* wurtzite zinc monoxide, substitutional Pt impurity at the Zn site, charge -1, 1 unpaired electron, Pt relaxed off-site, free carriers not scattering phonons, 1e20 cm⁻³ defects, average over directions: r2SCAN + T-matrix and Boltzmann transport (remark: this method missed its lab check on dopants that give free carriers; the defect's scattering is probably a little low; leaves out scattering by the defect's spin or reorientation) reduction of the lattice thermal conductivity at 300 K 59 %, added thermal resistivity at 300 K 29 m K/kW
* monoclinic zirconium(IV) oxide, Ni in an interstitial position, q = +2, defect density 1×10²⁰ cm⁻³, without phonon-carrier scattering, orientational average: HSE06 (partly with r2SCAN force constants) + T-matrix and Boltzmann transport (remark: the same calculation in r2SCAN missed its lab check on dopants that give free carriers; the defect's scattering is probably a little low; the host's anharmonic force constants fit less well than usual) reduction of the lattice thermal conductivity at 300 K 12 %, added thermal resistivity at 300 K 12 m K/kW
* 3C-carborundum in #216, substitutional Cu impurity at the Si site, defect charge -1, spin moment 2 μ_B, concentration 1·10²⁰ cm⁻³, neglecting scattering by free electrons and holes: HSE06 (partly with r2SCAN force constants) + T-matrix and Boltzmann transport (remark: the same calculation in r2SCAN missed its lab check on dopants that give free carriers; the defect's scattering is probably a little low; leaves out scattering by the defect's spin or reorientation; may not be converged in the phonon mesh; rough, as its electronic state depends on the k-points) reduction of the lattice thermal conductivity at 300 K 73 %, added thermal resistivity at 300 K 5.0 m K/kW